CoBrCl [I212121, #24] by r2SCAN+U+rVV10 → magnetic moment per atom 0.00 Bohr magnetons per atom
Bi2OCl2F2 [P-1, #2] by r2SCAN+rVV10 → magnetic moment per atom 0.00 Bohr magnetons per atom
TiTa2Ir5 [P4/mmm, #123] by PBE → magnetic moment per atom 0.00 Bohr magnetons per atom
K2CaPdF6 [R-3] by HSE06 → magnetic moment per atom 0.00 Bohr magnetons per atom
Ca3NpN4 [I4/mmm, #139] by r2SCAN → magnetic moment per atom 0.00 Bohr magnetons per atom
CuAs2F7 [Cm, #8] by r2SCAN+rVV10 → magnetic moment per atom 0.00 Bohr magnetons per atom
Rb2CoO3 [Cmcm] by r2SCAN → magnetic moment per atom 0.00 Bohr magnetons per atom
Tl2Pt3S4 [Fmmm] by r2SCAN → magnetic moment per atom 0.00 Bohr magnetons per atom